| crystal | system | method | remark | intensity-weighted mean harmonic frequency [cm^-1] | harmonic vibrational frequency upon H-to-D isotopic substitution [cm^-1] |
|---|---|---|---|---|---|
| α-cristobalite SiO2(101) with 4.9 single silanols per nm² | band of the bend of CH bonded to two C and Ru (mixed with the C-C stretch of CH bonded to two C and Ru; the 4th highest in wavenumber of 5 such; 2 modes per cell) at the reacting site before the step O-Ru(C5H5)* + HCOOH → O-Ru(O2CH)* + CpH (earlier: RuCp2 binds at O-H and loses Cp as CpH), 1.6 nm² cell | r2SCAN+rVV10 | such values missed their lab check in r2SCAN+rVV10 | 994 | 770 |